DFT results

Crystal; Space group; Method; Shear modulus [GPa]; E-modulus [GPa]; expt.
Fe2Al3Si; Fd-3m; r2SCAN; 94; 229; -
Ag2NOF7; P2_1; r²SCAN+rVV10; 11; 30; -
TlGe2PTe4; R3m; r2SCAN; 20; 48; -
RuV; Pmma; r2SCAN; 103; 272; -
Ag2YLi2Te4; P-3m1; r²SCAN+D4; 14; 36; -
Ag2MgGeTe4; Pmn21; r2SCAN; 14; 37; -
ScAgS2; R-3m; r2SCAN; 14; 39; -
GaGe2AsTe6; R3; r²SCAN+rVV10; 16; 41; -
Y4C7; P21/c; r2SCAN; 66; 167; -
Cu2O (cuprous oxide); P6_422; r2SCAN; 22; 61; Cu2O (cuprite, Pn-3m): shear modulus 10.35 GPa, Young's modulus 30.12 GPa
HfNH; R-3m; r²SCAN+rVV10; 48; 133; -
Sn2Na2CsCl7; Fmm2; r2SCAN; 7; 16; -
AuFeO2; P4_12_12; r²SCAN+U; 13; 38; -
Ag2RaGeS4; I222; r2SCAN; 16; 43; -
AlZr3; Pm-3n; r2SCAN; 54; 137; AlZr3 (L1_2, Pm-3m): Young's modulus 135 GPa
Al4Zn3BeSb4Te4; R3m; r²SCAN+rVV10; 30; 76; -
TiNiCu2O4; P2/m; r²SCAN+U; 53; 142; -
Pd2P3S; Pbcn; r²SCAN+rVV10; 41; 107; -
Ga2Hg4Te6IBr; P1; r²SCAN+rVV10; 12; 30; -
BaLiTe2; P4/nmm; r²SCAN+rVV10; 17; 43; -
Al4Mg3C4S; P6_3/mmc; r2SCAN; 86; 211; -
Pb2In4Hg2Mn; C2/m; r2SCAN; 10; 28; -
Mg4Sc2N; P-3m1; r2SCAN; 42; 102; -
AlSi8As; R3m; r²SCAN+rVV10; 62; 151; -